First-principles data

Q: What does r2SCAN give for 7 atomic layers of N-terminated rocksalt TiN(111) sandwiched between C40 VSi2(0001) electrodes (listed from the bottom up, matched at 3:7:3 surface cells, strained by up to 0.6%, each crystal's close-packed rows turned from the last one's by 18° then 18°) (remark: this method missed its lab check; an idealized interface; a lower structure may exist)?
A: The adhesion work of the lower VSi2–TiN interface is 2.57 J m-2.

Task: estimate the rev-vdW-DF2 result for the B20 CoSi(001) / one sheet of graphene / B20 CoSi(001) junction (listed from the bottom up, matched at 4:15:4 surface cells, strained by up to 1.5%, each crystal's close-packed rows turned from the last one's by 7° then 7°, taking the sheet's zigzag rows) (remark: the same calculation in r2SCAN missed its lab check; an idealized interface; a lower structure may exist).
Answer: work of adhesion (between the lower CoSi and the graphene) 0.43 J/m²